Simulation summary

TASK run on C dangling bond (backed by three Si, a C adatom over a second-layer C) with added Cl near the interface of SiO2 on the polar faces of 4H-SiC, 0.4 Å inside the amorphous SiO2 layer from interface 1, which it forms with the Si face ((0001)) of 4H-SiC (remark: one site in one model; a lower structure may be missing; the passivant also bonds to other atoms; the defect moves or rebonds away from this site; the same calculation in HSE06 missed its lab check) finished: +2/0 trap level above the valence band edge of 4H-SiC = 0.63 eV
HSE06 hybrid DFT run on interstitial C near the interface of Al2O3 on 4H-SiC(0001), 0.7 Å into the amorphous Al2O3 from interface 1, the Si face, (0001), of 4H-SiC against Al2O3, bonded to 1 C + 3 Si at charge +2, bonded to 4 Si at charge -2 (remark: one site in one model; a metastable level; includes a wider rearrangement of the stack; the defect moves or rebonds away from this site; its depth differs with its charge; this method missed its lab check) finished: +1/0 trap level above the valence band edge of 4H-SiC = 1.09 eV, E_C − ε(+1/0) of 4H-SiC = 2.04 eV, +1/0 CTL referenced to the VBM of amorphous Al2O3 = 2.68 eV, depth of the (+1/0) defect level below the conduction band edge of amorphous Al2O3 = 2.76 eV